| formula | symmetry | case | method | result | measured |
|---|---|---|---|---|---|
| hexagonal Ti₄SnBiN₂ | P-6m2, No. 187 | - | BLYP | density of states within about 0.4 eV of the Fermi level 0.617 states/eV per atom | - |
| tetragonal In₃Sn | P4/mmm, No. 123 | - | r²SCAN | density of states within about 0.4 eV of the Fermi level 0.467 states/eV per atom | - |
| monoclinic Zr₂Ti₅NiSi₈ | Pm, No. 6 | neutral point defect Vac_Si (site 3 of 8), 32 atoms per supercell | r²SCAN+rVV10 | density of states within about 0.4 eV of the Fermi level 0.554 states/eV per atom | - |
| half-Heusler NiMnSb | F-43m, No. 216 | - | LDA | density of states within about 0.4 eV of the Fermi level 0.319 states/eV per atom; spin polarisation near the Fermi level 62.37 %; largest spin moment on one atom 3.732 μB | ordered moment 3.85 μB (half-Heusler, for Mn, spin moment only, XMCD sum rules) |
| trigonal Hf₈Ga₂C₃N₃ | P-3m1, No. 164 | neutral point defect Ga_C (site 1 of 2), 48 atoms per supercell | r²SCAN+D3(BJ)-ATM | density of states within about 0.4 eV of the Fermi level 0.275 states/eV per atom | - |
| Ga3Al5N7As | Cm | Mg substituting for Ga (site 1 of 3), 1 in 6 | r²SCAN | density of states within about 0.4 eV of the Fermi level 0.023 states/eV per atom | - |
| rhombohedral Nb₃Mo₃CuAl | R3, No. 146 | point defect Au_Cu, 1/4 substitution | r²SCAN | density of states within about 0.4 eV of the Fermi level 1.013 states/eV per atom | - |
| orthorhombic CrPt₅ | Amm2, No. 38 | point defect Mo_Cr, 1/6 substitution | HSE06 | density of states within about 0.4 eV of the Fermi level 0.770 states/eV per atom; spin polarisation near the Fermi level 6.15 %; net spin moment of the cell 2.899 μB; largest spin moment on one atom 3.370 μB | - |